Formula, Symmetry, System, measured, Method, Result
SnGeSi2O8, C2, +1% biaxial strain in the (010) plane, -, DFT (r2SCAN), lattice constant a 7.186 Å; lattice constant b 7.060 Å; lattice constant c 7.255 Å; density 3.388 g/cm³; mean distance to the nearest neighbour 1.660 Å; shortest distance from Si to its first shell of neighbours 1.623 Å
PdNi6Cu2Sn3, "P-3m1, #164", -, -, DFT-PBEsol, lattice constant a 4.191 Å; lattice constant c 10.31 Å; density 9.967 g/cm³; mean distance to the nearest neighbour 2.520 Å; shortest distance from Cu to its first shell of neighbours 2.494 Å; longest distance from Cu to its first shell of neighbours 2.565 Å
HfNi3B4, "P63/m, #176", -, -, DFT-PBE, lattice constant a 7.377 Å; lattice constant c 3.185 Å
ordered Zr0.25Ti0.75O2, "Cm, #8", -, -, DFT-PBE, lattice constant a 12.54 Å; lattice constant b 3.823 Å; lattice constant c 6.743 Å; density 3.891 g/cm³; mean distance to the nearest neighbour 1.883 Å; β of the conventional cell 106.7 °
Bi2MnFeO6, "P4/mmm, #123", at 16 gigapascals, -, DFT-PBE, lattice constant a 3.758 Å; lattice constant c 7.573 Å; density 9.700 g/cm³; mean distance to the nearest neighbour 2.032 Å; shortest distance from Mn to its first shell of neighbours 1.879 Å; longest distance from Mn to its first shell of neighbours 1.879 Å
CuFeV2O7, "C2, #5", "(010) biaxial strain, ε = +2.4%", -, DFT-PBEsol, lattice constant a 6.509 Å; lattice constant b 8.075 Å; lattice constant c 5.140 Å; density 4.229 g/cm³; mean distance to the nearest neighbour 1.769 Å; shortest distance from Fe to its first shell of neighbours 1.949 Å
PtNi7Si4, "P-3m1, #164", at 5 gigapascals, -, DFT-PBE, lattice constant a 3.910 Å; lattice constant c 10.16 Å; density 8.869 g/cm³; mean distance to the nearest neighbour 2.337 Å; mean distance from the Pt site to its 14 nearest neighbours 2.661 Å
TaW2MoSe8, "Pmm2, #25", -, -, r²SCAN+rVV10, lattice constant a 3.348 Å; lattice constant b 13.01 Å; lattice constant c 5.803 Å; density 8.386 g/cm³; mean distance to the nearest neighbour 2.544 Å
Mg6S4TeSe, "P3, #143", -, -, DFT-PBEsol, lattice constant a 7.178 Å; lattice constant c 6.626 Å; density 2.700 g/cm³; mean distance to the nearest neighbour 2.478 Å; shortest distance from Te to its first shell of neighbours 2.738 Å; longest distance from Te to its first shell of neighbours 2.809 Å
CaCdAsBr, "Pmm2, #25", at 1 gigapascals, -, DFT (r2SCAN), lattice constant a 4.673 Å; lattice constant b 5.032 Å; lattice constant c 5.637 Å; density 3.850 g/cm³; mean distance to the nearest neighbour 2.681 Å
WC-type NbN, P-6m2, -, "a = 2.95, c = 2.772 Å (WC type, N-deficient, NbN0.80-NbN0.90); NbN (cubic, Fm-3m): density 8360 kg/m³", DFT-PBE, lattice constant a 2.954 Å; lattice constant c 2.875 Å; density 8.169 g/cm³; mean distance to the nearest neighbour 2.231 Å
PdPtGeSi, "Pm, #6", under uniaxial strain of -2.4% in the [001] direction, -, DFT (r2SCAN), lattice constant a 6.154 Å; lattice constant b 3.640 Å; lattice constant c 11.08 Å; density 10.76 g/cm³; mean distance to the nearest neighbour 2.437 Å; shortest distance from Ge to its first shell of neighbours 2.464 Å